Formula	Symmetry	System	Functional	Remark	Surface energy γ [J/m²]
YGe3	Cmcm	(100) surface, 10.0 Å film	PBEsol	-	1.35
C54-titanium disilicide(110)	-	4.1 Å film	optB88-vdW	doubtful: it includes the strain energy of another functional's geometry	1.97
MgTl2SiTe4	I-42m	(100) surface, 16.7 Å film	PET-OMAD-S (machine-learned potential)	-	0.16
BaPtZn intermetallic	P-6m2	(11-20)-oriented surface, 17.5 Å film	MS1	doubtful: it includes the strain energy of another functional's geometry	0.70